r²SCAN+rVV10 run on α-cristobalite SiO2(101) surface with 4.9 single silanol groups per nm², band of the O-H stretch of weakly hydrogen-bonded OH bonded to Si (3 modes per cell) at the reacting site after the step O-MoCl4* + BEt3 → O-MoEtCl3* + BEt2Cl (earlier: MoCl5 binds at O-H and loses Cl as HCl), A_cell = 1.6 nm² (remark: not checked against measurements; the product may have lower forms) finished: infrared intensity (per cell, field normal to the surface) = 210 km/mol